the reaction MoO2F2* + Si* → MoO2F* + SiF* on Mo(110) | r2SCAN+rVV10//rev-vdW-DF2 (remark: the same calculation in rev-vdW-DF2 missed its lab check) | transition-state energy relative to the separately adsorbed reactants: 0.49 eV